Simulation summary

Sc3TaRu4 [I4/mmm] | the Boltzmann equation for a metal (on r²SCAN's electron-phonon coupling, with PBEsol's spin-orbit correction) | r2SCAN electron mean free path at 300 K, including any spin-orbit correction 24.0 nm | phonon-limited electrical resistivity at 300 K (r2SCAN, including any spin-orbit correction) 5.29 μΩ-cm | line resistivity at 8 nm linewidth and 300 K (square cross-section, r2SCAN with any spin-orbit coupling correction) 18.2 μΩ-cm | Drude scattering time τ at 300 K 28.8 fs | ratio of worst-direction to best-direction resistivity in r2SCAN, after any SOC correction 1.10 | electrical resistivity due to phonon scattering at 300 K in the direction of highest conductivity (r²SCAN plus any spin-orbit coupling correction) 5.12 μΩ-cm
rhombohedral NbTeSe [R3m] | r2SCAN | formation energy -0.8 eV atom⁻¹
triclinic Na₅Mg₃Sb₂O₁₀ [P1] | r²SCAN+U | modulus of rigidity 62 GPa | tensile modulus 150 GPa
monoclinic TlBiP₂Se₆(101) surface [P2₁/c] | r²SCAN+rVV10 | surface energy 0.3 J/m2
Li4Co3Ti3Nb2O16 [Cm] | r²SCAN+U (remark: without scattering by spins) | lattice thermal conductivity along the a axis at 300 K from the Boltzmann transport equation with r2SCAN+U 2.96 W m-1 K-1 | b-axis κL at 300 K from the phonon BTE with r2SCAN+U 3.87 W m-1 K-1 | κL along c at 300 K (r2SCAN+U, phonon BTE) 2.62 W m-1 K-1 | r2SCAN+U Boltzmann-transport lattice thermal conductivity κl along the highest-κ direction at 300 K 3.87 W m-1 K-1 | r2SCAN+U BTE mean phonon thermal conductivity at 300 K neglecting phonon-isotope scattering 3.16 W m-1 K-1
orthorhombic La₂NiN [Cmcm] | phonons alone in r²SCAN, at 300 K | r2SCAN electron mean free path at 300 K, including any spin-orbit correction 3.8 nm | phonon-limited electrical resistivity at 300 K (r2SCAN, including any spin-orbit correction) 51.48 μΩ-cm
rhombohedral RbK₂Ag₃As₂ [R-3m] | derived from AMSET without the carriers' screening of phonons (r²SCAN's bands fitted to HSE06's, with spin-orbit coupling), and from the phonons' Boltzmann equation (r²SCAN+rVV10) | dimensionless figure of merit at 600 K, optimized over hole concentration, with the phonon thermal conductivity scaled from 300 K 0.438
Ba2GeO4 [Pnma] | r²SCAN0 | calculated min. direct gap 7.23 eV | crystal density 5.84 g/cc | decomposition energy (negative if stable) -63 meV/atom; vs lab value: Ba2GeO4 (orthorhombic, Pnma): density 5.71 g/cm³
orthorhombic Ca₂Ni₂Cu [Cmce] | r²SCAN+rVV10 | B0 73 GPa
tetragonal Sc₂AgSi₂ [P4/mbm] | PBEsol | B0 109 GPa
monoclinic BeSiAsP [Cc] | r2SCAN | modulus of rigidity 70 GPa | tensile modulus 167 GPa
CaGa2SnAs4 [I-42m] | r²SCAN+rVV10, from the elastic constants | compressional wave speed in the polycrystal 4.01 km s⁻¹ | polycrystalline shear wave velocity vs 1.70 km s⁻¹ | Debye characteristic temperature from elastic data 191 K
orthorhombic BaYCuTe₃ [Cmcm] | HSE06 | a-axis lattice thermal conductivity at 300 K (BTE, HSE06) 2.09 W m-1 K-1 | phononic thermal conductivity κph parallel to the crystallographic b axis at 300 K from the BTE at the HSE06 level 0.77 W m-1 K-1 | lattice part of the thermal conductivity parallel to c at 300 K (Boltzmann transport theory, HSE06 hybrid DFT) 1.03 W m-1 K-1 | phonon mean free path at 50% cumulative lattice thermal conductivity at 300 K (BTE, HSE06) 12.2 nm | mean phonon thermal conductivity κph at 300 K for isotopically pure material (Boltzmann transport, HSE06) 1.30 W m-1 K-1 | fractional four-phonon scattering rate Γ4/Γ_tot of heat-carrying phonons at 300 K from the HSE06 Boltzmann transport equation (BTE) 14.3 %
Ca2LaIr [Pnma] | vdW-DF-cx | crystal density 5.86 g/cc | decomposition energy (negative if stable) 28 meV/atom | electronic density of states at the Fermi level N(EF) 0.65 per eV per atom
monoclinic SrCaLaBiO₆ [P2₁] | r²SCANh | static k value 19
triclinic CaVP₂O₇ [P-1] | r²SCAN+U (remark: without scattering by spins) | lattice thermal conductivity along the a axis at 300 K from the Boltzmann transport equation with r2SCAN+U 2.89 W m-1 K-1 | b-axis κL at 300 K from the phonon BTE with r2SCAN+U 3.57 W m-1 K-1 | κL along c at 300 K (r2SCAN+U, phonon BTE) 2.42 W m-1 K-1 | r2SCAN+U Boltzmann-transport lattice thermal conductivity κl along the highest-κ direction at 300 K 3.62 W m-1 K-1 | r2SCAN+U BTE mean phonon thermal conductivity at 300 K neglecting phonon-isotope scattering 2.96 W m-1 K-1